Calculated properties

- Pb5In3 in P3m1, no. 156: PET-OMat-S (machine-learned potential) average volume per atom 31 A^3/atom
- LaYTa2O8 in P2, no. 3, +1% uniaxial strain along [010], other dimensions held: PBE mean distance to the closest neighbouring atom 2.007 Å, d_min(La–first shell) 2.399 Å, longest La–neighbour distance in the first coordination sphere 2.716 Å
- In2MoO6 in P42/mnm, no. 136: r2SCAN bulk modulus B0 190 GPa
- GaAl3N4 in Cm, no. 8: LDA direction-averaged hole mass mh (harmonic mean) 0.680 m_0
- LaLuTi2O6 in I-42m, no. 121: SevenNet-l3i5 (machine-learned potential) average volume per atom 12 A^3/atom
- Ir2B3 in C2/m, no. 12: r2SCAN d_min(B–first shell) 1.814 Å, longest B–neighbour distance in the first coordination sphere 2.264 Å
- Li2RhGaO4 in P-3m1, no. 164: PBEsol ρ 4.635 g/cm^3, mean distance to the closest neighbouring atom 1.829 Å, a-axis length 3.059 Å, unit-cell edge length c 11.08 Å, avg. NN distance at the Ga site (6 neighbors) 2.032 Å
- tetragonal BaFe2As2 in I4/mmm, no. 139, +2% uniaxial strain along [110]: PBE (remark: doubtful) DOS within ~0.2 eV of EF 0.611 states/eV per atom, strain-induced change in total energy 2.871 meV per atom, σ (uniaxial, tension positive) 2.405 GPa